Calculated properties

With r2SCAN+SOC, we obtain for the rhombohedral Sn2CuAu (11-20) surface (space group R-3) (7.3 Å thin film) a work function of 4.43 eV.
Calculations on the tetragonal InPt4 (100) surface (space group I4/m) (6.3 Å thin film) with r2SCAN yield a work function of 5.01 eV.
With vdW-DF3-opt1, we obtain for the (101) surface of W2Mo5 (space group I4/mmm) (9.3 Å film) a work function of 4.16 eV.
Calculations on the hexagonal InCu2Ba (10-10) surface (space group P63/mmc) (3.9 Å thin film) with TASK yield a work function of 2.90 eV.
With vdW-DF2, we obtain for the trigonal GaIn2As2Sb (10-10) surface (space group P-3m1) (10.2 Å thin film) a work function of 4.05 eV.
Calculations on a neutral tellurium vacancy (next to 1 Pt and 2 V) in a sheet of V2PtTe6 (supercell of 27 atoms) with PBEsol yield a work function of 4.75 eV.
With BEEF-vdW, we obtain for the (100) surface of SrAgZn2In (space group Imm2) (8.6 Å film) a work function of 3.60 eV.
Calculations on the (110) surface of V8Au (space group I4/mmm) (18.8 Å film) with PBEsol yield a work function of 4.76 eV.
With vdW-DF3-opt2, we obtain for the orthorhombic Sc4CP2 (010) surface (space group Pbam) (5.2 Å thin film) a work function of 3.39 eV.
Calculations on a (100) film of Y2HfGa2 (about 14 Å thick (on the ordered crystal's own axes), with Al for the outermost Ga) with PBEsol yield a work function of 3.33 eV.
Calculations on the orthorhombic Cu3SbTe4 (010) surface (space group Pmn21) (14.6 Å thin film) with BEEF-vdW yield a work function of 5.15 eV.
With HSE06, we obtain for the orthorhombic Rh3Mn2Si (010) surface (space group Cmmm) (6.3 Å thin film) a work function of 4.61 eV.